Calculated properties

PBEsol ΔSCF on r2SCAN+rVV10 geometries predicts that a Cl atom (bonded to Ti; one of 2 alike) of intact adsorbed TiCl4 on hydroxylated monoclinic HfO2(-111), with 2.3 terminal OH and 2.3 bridging OH per nm² (coverage 0.76 per nm²) (remark: its lab check passed, but had no case like this; a bond of the surface opens) has a Cl 2p3/2 binding energy (referenced to the vacuum level of the adsorbate-free surface, calibrated to one measured line) of 203.69 eV.